{"formula": "AlCl3 adsorbed on the bare (0001) facet of Co", "case": "coverage 1.19 per nm², intact", "xc": "rev-vdW-DF2", "remark": "at best metastable, as a reacted form is lower in r2SCAN+rVV10", "shortest Al-Co bond length between adsorbate and surface [Å]": 2.27}
{"formula": "amorphous oxide of In and Ga in the atomic ratio 2:1", "case": "O atom (bonded to 1 In and 2 Ga; to 2 In and 2 Ga without the defect; 3.82 Å from the defect) at an O vacancy holding two H (charge +2; as one H on metal and a hydroxyl; the missing O was bonded to 4 In; nearest metals In at 2.1 Å, In at 2.2 Å, In at 2.3 Å, In at 2.6 Å and In at 3.6 Å)", "xc": "r2SCAN", "remark": "such values missed their lab check; a learned potential made the glass", "¹⁷O quadrupolar coupling constant C_Q [MHz]": 4.83, "ηQ": 0.36}
{"formula": "O_i defect in amorphous Ga-Zn oxide, cation ratio Ga:Zn = 5:1", "case": "at a site where it rests at charge 0 as a peroxide ion, with O bonded to Ga at 1.90 Å, and O bonded to Ga at 1.92 Å, Ga at 2.01 Å", "xc": "r2SCAN", "remark": "a learned potential made the glass; not checked against measurements, and a related check on crystals missed; a single hole may be bound too weakly; one site in one model", "U_eff [eV]": -0.19}
{"formula": "Cl-doped amorphous Ga-Zn-O (one Cl_O, Ga:Zn = 1:2)", "case": "at an O site originally bonded to Ga at 1.92 Å, Zn at 1.96 Å, Zn at 1.99 Å, Zn at 2.09 Å", "xc": "HSE06 (relaxed in HSE06)", "remark": "a learned potential made the glass; not checked against measurements; one site in one model; includes a lasting rearrangement of the glass", "reaction energy ΔE for V_O (charge 0) + ½Cl2 → filled site (charge +1) with EF at the conduction band minimum (negative if favourable) [eV]": -1.47, "reaction energy ΔE for V_O (charge +2) + ½Cl2 → filled site (charge +1) with EF at the conduction band minimum (negative if favourable) [eV]": -2.23}
{"formula": "NH2 adsorbed on Si-terminated TaSi2(10-12)", "xc": "rev-vdW-DF2", "net atoms-in-molecules (AIM) charge of the adsorbate [e]": -0.70, "change in work function due to adsorption of one adsorbate per 1.53 nm² [eV]": -0.43, "highest harmonic vibrational frequency of the adsorbate [cm-1]": 3451}
{"formula": "gaseous Ta(NtBu)H3", "case": "name: (tert-butylimido)trihydridotantalum", "xc": "ωB97X-D3(BJ)", "Ta–N distance [Å]": 1.736, "r(Ta-H) (center to ligand) [Å]": 1.797, "H–Ta–H angle [°]": 115, "angle H-Ta-N [°]": 103}
{"formula": "gas-phase reaction SnH3(NiPr2) → SnH2 + HNiPr2", "xc": "transition-state theory on ωB97M-V//PBE0-D3(BJ)", "remark": "not checked against measurements", "lg(k∞/s⁻¹) at T = 200 °C": -7.8, "lg(k∞/s⁻¹) at T = 300 °C": -4.1, "lg(k∞/s⁻¹) at T = 400 °C": -1.5}
{"formula": "a-SiBCN containing 8 at.% H (Si28B24N54C8H10 cell)", "case": "reaction B-C + H2O → B-OH + H-C of one molecule with one B-C bond, at one 1.55 Å bond picked as typical, with the attacked B bonded to 2 N and 1 C, and the leaving C to 2 B and 2 Si at angles of 99°, 111° and 118° to the bond", "xc": "r2SCAN+rVV10", "remark": "not checked against measurements; the glass is a bond-switching model; this glass's gap and easiest reactions may be those of defects", "E(pre-reaction complex) − E(empty glass) − E(free molecule) [eV]": -0.67}
{"formula": "Si–H oxidation in Si(SiH3)F2–H (Si cluster model) by H2O2(aq)", "case": "3 further explicit waters, etchant at 1 mol/L, multistep oxidation", "xc": "r2SCAN-D4/SMD//B3LYP-D4", "remark": "this method missed its lab check", "Gibbs free energy of association of the separated reactants into the reactant complex at 25 °C [kJ/mol]": 22.4, "first transition-state free energy with respect to infinitely separated reactants (silicon–oxygen bond formation and hydrogen transfer, 25 °C) [kJ/mol]": 19.7, "ΔG of the adduct intermediate with respect to the separate reactants at 25 °C [kJ/mol]": 17.7, "Gibbs free energy of TS2 (H–O formation, Si–H and O–O cleavage, H transfer) relative to the separated reactants at 25 °C [kJ/mol]": 32.4, "free energy of the product complex with respect to the isolated reactants at 25 °C [kJ/mol]": -442.7}
{"formula": "amorphous HfO2 surface with an OH density of 6.7 nm⁻²", "case": "reaction O-H* + Hf(MeCp)2Me2 → O-Hf(MeCp)Me2* + MeCpH (Hf(MeCp)2Me2 = dimethylbis(methylcyclopentadienyl)hafnium) at a full inhibitor layer of acetic acid (bound by AcOH + OH* → C2H3O2* + H2O; 6.7 per nm²), less one molecule per cell,, 1.19 nm² cell", "xc": "optB88-vdW//r2SCAN+rVV10", "remark": "not checked against measurements; a higher saddle may lie on the way; a surface atom is drawn up, over an unknown barrier; from a constrained structure, not a true saddle; one patch of a glass that a learned potential made; the true top may be higher", "transition-state energy referenced to the reactants at infinite separation [eV]": 1.29, "surface reaction barrier starting from the adsorbed state [eV]": 2.33, "ΔETS, inhibited minus uninhibited surface, each at its best site [eV]": 1.49}
{"formula": "(101)-oriented alpha-cristobalite SiO2 with 4.9 surface OCH3 sites per nm²", "case": "band of the Si-O stretch of O bonded to C and Si (mixed with the motion of the slab's own bonds; O-C stretch of CH3 bonded to O; 8 modes per cell), 1.6 nm² cell", "xc": "PBEsol", "remark": "not checked against measurements; less sure, as it couples to atoms that were held; rough, from few k-points", "in-plane infrared intensity Ix + Iy per cell [km/mol]": 440}
{"formula": "H-covered AlN(10-10) at a coverage of 8.6 H atoms/nm², starting from the clean surface", "case": "0.93 nm² cell", "xc": "HSE06//r2SCAN+rVV10", "Ev of the slab's upper half relative to E_vac [eV]": -7.31, "lowest unoccupied state in the upper half of the slab, referenced to the vacuum level [eV]": -2.18}
{"formula": "the first transition state in the aqueous cleavage of the Si-O bond of Si(CH2NH2)(OH)2-OSiH3 (a cluster model of a low-k film or a silane's monolayer) by HF with H3O⁺", "case": "3 further explicit waters, etchant at 1 mol/L, its parts already together, associative path; at this point: Si-F forms", "xc": "ωB97M-V/SMD//B3LYP-D4", "WBI of the Si–O bond to the leaving group": 0.67, "central Si atomic charge (IAO) [e]": 1.81, "charge of the departing O atom in the intrinsic atomic orbital basis [e]": -1.02, "Si-F WBO (bond being formed)": 0.22}
{"formula": "H/Si(100)-(2×1) (1 H per dimer atom) vs a-SiO2 (OH density 4.1 nm⁻²)", "case": "initial uptake of HfCl4 after the inhibitor trimethoxy(propyl)silane (100 Pa; a full layer wherever it stays), precursor at 10 Pa", "xc": "transition-state theory on rev-vdW-DF2//r2SCAN+rVV10 (no better than guessing on published processes)", "remark": "this method missed its lab check on sticking probabilities; first steps on ideal surfaces, not a film's selectivity; one patch of a glass that a learned potential made; the limits are for a further step that takes 1 s or no time; the slab has a lower form; this approach missed its lab check on selectivity", "lower-limit uptake-rate ratio of hydrogen-passivated silicon to SiO2 at 150 °C (log10 scale)": -19.7, "lower-limit uptake-rate ratio of hydrogen-passivated silicon to SiO2 at 250 °C (log10 scale)": -16.4, "lower-limit uptake-rate ratio of hydrogen-passivated silicon to SiO2 at 350 °C (log10 scale)": -13.8, "upper limit at 150 °C of log10(uptake rate on H-terminated Si / uptake rate on SiO2)": -13.4, "upper limit at 250 °C of log10(uptake rate on H-terminated Si / uptake rate on SiO2)": -11.3, "upper limit at 350 °C of log10(uptake rate on H-terminated Si / uptake rate on SiO2)": -9.5}
{"formula": "the reaction Mo(OH)* + H* → Mo* + H2O* on Mo(111)", "xc": "RPBE//rev-vdW-DF2", "remark": "the saddle is only one stage's, and another may be higher; DFT didn't follow the whole path", "activation barrier with respect to the separately adsorbed reactants [eV]": 1.92}
{"formula": "isolated neutral Xe–Xe atom pair", "case": "lowest electronic state found, relative to the separate atoms", "xc": "scalar-relativistic MP2", "remark": "the same calculation in r2SCAN missed its lab check on noble gases' repulsion below 80 eV", "interatomic potential at 1.4 Å [eV]": 93.28, "interatomic potential at 1.5 Å [eV]": 68.94, "interatomic potential at 1.6 Å [eV]": 51.44, "interatomic potential at 1.8 Å [eV]": 30.09, "interatomic potential at 2 Å [eV]": 17.55, "interatomic potential at 2.2 Å [eV]": 10.14}
{"formula": "gas-phase ion-pair formation e⁻ + GaMeEt → GaMe⁺ + C2H5⁻ + e⁻", "xc": "B2GP-PLYP-D3(BJ)//ωB97X-D3(BJ)", "remark": "not checked against measurements", "thermochemical threshold at 0 K [eV]": 9.30}
{"formula": "CaTiO3 perovskite", "case": "(001) film at +2% biaxial strain, space group Pmn21", "xc": "r2SCAN+rVV10", "remark": "not checked against measurements", "calculated electronic band gap [eV]": 3.07}
{"formula": "reaction GeH2FCl(g) + e⁻ → GeHFCl⁺(g) + H⁻(g) + e⁻", "xc": "B2GP-PLYP-D3(BJ)//ωB97X-D3(BJ)", "remark": "not checked against measurements", "thermochemical threshold at 0 K [eV]": 11.40}
{"formula": "clean TiN(100) surface", "case": "O atom (in OH; bonded to H, and to Ti of the surface; donating an H bond to O; one of 2 alike) of reacted H2O2 (split into 2 × OH (on Ti)), coverage 0.86 per nm²", "xc": "r2SCAN+rVV10", "remark": "other products may be lower", "oxygen–hydrogen bond length [Å]": 0.98, "length of the O-Ti bond to the substrate [Å]": 1.82, "H···O distance of the donated hydrogen bond [Å]": 1.89, "height relative to the topmost heavy atom of the surface before adsorption [Å]": 2.0}
{"formula": "(10-14) symmetric tilt boundary about the [1-210] axis in hexagonal close-packed Os", "xc": "r2SCAN", "radius of the largest sphere that contains no nucleus [Å]": 2.11}
{"formula": "diamond (C)", "case": "F_C center, charge 0, spin 3/2, about C3v symmetry, nucleus: C with 4 C at 1.54 to 1.55 Å, 2.53 Å from the atom with the most spin, mean of 3 alike", "xc": "HSE06", "remark": "a state with opposed spins is lower; not HSE06's ground state", "isotropic HFCC for ¹³C [MHz]": 4.95, "anisotropic ¹³C HFC A_aniso (A∥ = A_iso + 2A_aniso) [MHz]": -0.41, "N↑ − N↓ in the atom's Voronoi cell [electrons]": 0.018, "PAW-sphere s spin population of the atom [electrons]": 0.002, "Np↑ − Np↓ in the atom's PAW sphere [electrons]": 0.011}
{"formula": "free pair of neutral gallium and tantalum atoms", "case": "lowest electronic state found, head-on collision, by centre-of-mass energy", "xc": "scalar-relativistic ωB97M-V", "remark": "not checked against measurements", "r_min at 300 eV [Å]": 0.879, "r_min at 1000 eV [Å]": 0.658, "r_min at 3000 eV [Å]": 0.483}
{"formula": "free pair of neutral arsenic and platinum atoms", "case": "lowest electronic state found, relative to the separate atoms", "xc": "scalar-relativistic PBE0", "remark": "not checked against measurements; lacks spin-orbit coupling, which matters here", "interatomic potential at 1.8 Å [eV]": -0.421, "interatomic potential at 2 Å [eV]": -2.937}